According to GGA-PBEsol, GeInF5 (C2/c) (remark: doubtful: it relaxed to a cell whose proportions differ from the given one's by over 8%) has an average volume per atom of 16.2 A^3/atom.

According to GGA-PBEsol, Be2Zn3CdS4Te2 (P1) has an E_f of -0.65 eV per atom.

According to BEEF-vdW, nickel cyanamide (P-6m2) (at 16 GPa) has a maximum local spin moment of 1.187 μ_B.

According to GGA-PBEsol, nickel disilicide (I4/mcm) has a bulk resistivity × MFP, c direction of 16.06 10⁻¹⁶ Ω m².

According to optB86b-vdW, Sc2S (I4/mmm) has a density of states N(E) averaged over approximately E_F ± 0.2 eV of 0.787 states/eV per atom.

At the PET-OMat-S (machine-learned potential) level, AlNiCu2 (Pmm2) shows an average volume per atom of 12.0 A^3/atom.

At the MGGAC level, InGaAl2N4 (C2/m) (at 12 GPa) shows a computed band gap of 3.67 eV.

At the HSE06 hybrid DFT level, CsTlO2 (R-3m) ((0001)-plane biaxial strain: -0.75%) shows a computed band gap of 2.17 eV.